{"formula": "C2 N2 S3 Zr1", "sg": "P1, #1", "xc": "r²SCAN+rVV10", "lowest optical vibration [cm⁻¹]": 58, "highest vibration at Γ, with the longitudinal shift [cm⁻¹]": 2160, "total width of the hyperbolic ranges [cm⁻¹]": 391, "lowest polar vibration [cm⁻¹]": 58}
{"formula": "Mo1 O6 W1", "sg": "P1, #1", "xc": "r²SCAN+rVV10", "lowest optical vibration [cm⁻¹]": 143, "highest vibration at Γ, with the longitudinal shift [cm⁻¹]": 1027}
{"formula": "Li1 Ni4 P4 Sr1", "sg": "P4/mmm, #123", "xc": "r²SCAN", "lowest optical vibration [cm⁻¹]": 69, "highest vibration at Γ, without the longitudinal shift [cm⁻¹]": 446, "root-mean-square frequency of the vibrations [cm⁻¹]": 241}
{"formula": "RbNaSc2O4", "sg": "P2/m", "xc": "r²SCAN+rVV10", "lowest optical vibration [cm⁻¹]": 57, "highest vibration at Γ, with the longitudinal shift [cm⁻¹]": 627, "frequency of Na with the other atoms held [cm⁻¹]": 141}
{"formula": "Ba1 Cl1 I1", "sg": "Pnma, #62", "xc": "r²SCAN+rVV10", "lowest optical vibration [cm⁻¹]": 52, "highest vibration at Γ, with the longitudinal shift [cm⁻¹]": 198, "total width of the hyperbolic ranges [cm⁻¹]": 67}
{"formula": "I1 O2 Ta1", "sg": "Imm2, #44", "xc": "r²SCAN+rVV10", "lowest optical vibration [cm⁻¹]": -23, "highest vibration at Γ, with the longitudinal shift [cm⁻¹]": 792}
{"formula": "Br1 I1 Pb1", "sg": "Pnma, #62", "xc": "r²SCAN+rVV10", "lowest optical vibration [cm⁻¹]": 19, "highest vibration at Γ, with the longitudinal shift [cm⁻¹]": 139}
{"formula": "Au1 Bi10 In12 K4", "sg": "I-43m, #217", "xc": "r²SCAN+rVV10", "lowest optical vibration [cm⁻¹]": 18, "highest vibration at Γ, without the longitudinal shift [cm⁻¹]": 156, "frequency of K in step with its own copies [cm⁻¹]": 53}
{"formula": "Br4 Zr1", "sg": "P21/c, #14", "xc": "r²SCAN+rVV10", "lowest optical vibration [cm⁻¹]": 30, "highest vibration at Γ, with the longitudinal shift [cm⁻¹]": 324}
{"formula": "Ag1 In1 S2", "sg": "R-3m, #166", "xc": "r²SCAN+rVV10", "lowest optical vibration [cm⁻¹]": 69, "highest vibration at Γ, with the longitudinal shift [cm⁻¹]": 284}
{"formula": "C1 Nb1 O4", "sg": "Cmm2, #35", "xc": "r²SCAN+D4", "lowest optical vibration [cm⁻¹]": 76, "highest vibration at Γ, with the longitudinal shift [cm⁻¹]": 1798, "total width of the hyperbolic ranges [cm⁻¹]": 791, "lowest polar vibration [cm⁻¹]": 76}
{"formula": "MgNbC2O5", "sg": "C2/m", "xc": "r²SCAN+rVV10", "lowest optical vibration [cm⁻¹]": 81, "highest vibration at Γ, with the longitudinal shift [cm⁻¹]": 1838, "total width of the hyperbolic ranges [cm⁻¹]": 657, "lowest polar vibration [cm⁻¹]": 81}